Computed values

Task: estimate the r2SCAN with HSE06 band edges + a polaron self-interaction correction result for Li incorporated on the In sublattice in ordered In0.125Al0.875N in Cm (ordered alloy, chemical potentials vs. elemental references: -0.84 eV (Li), 0 eV (In)) (remark: not checked against measurements).
Answer: ΔEf(q = -1) with the Fermi energy at the VBM 4.40 eV

Q: What does r2SCAN+rVV10 give for the band of the antisymmetric deformation of CH3 bonded to C (mixed with the scissor of CH2 bonded to C and N; 15 modes per cell) at the reacting site after the step Si-H* + Hf(NEt2)4 → Si-Hf(NEt2)3* + HNEt2 on (2×1)-reconstructed Si(100) surface with each dimer atom capped by a single H (lateral cell size 1.2 nm²) (remark: the product may have lower forms)?
A: The ω_harm (intensity-weighted mean) is 1469 cm-1 and the harmonic wavenumber with deuterium substituted for hydrogen is 1059 cm-1.